DFT results

[TASK] O vacancy near the amorphous SiO2/amorphous InGaZnO4 interface (model 2), 6.6 Å from interface 1 in a-InGaZnO4, coordinated by 3 Ga and 1 In (remark: one site in one model; a metastable level in HSE06; the same calculation in HSE06 missed its lab check): thermodynamic charge-state transition energy (+1/0) measured from the valence band top of amorphous InGaZnO4 = 1.19 eV